First-principles data

Q: What does DFT-LDA give for In substituting for Al in MoAlSi in P3212 (1 in 9)?
A: The DOS within ~0.4 eV of EF is 0.446 states/eV per atom.

Q: What does DFT (PBE) give for Mo4O2Se3Te3 in Pm?
A: The DOS within ~0.4 eV of EF is 0.359 states/eV per atom.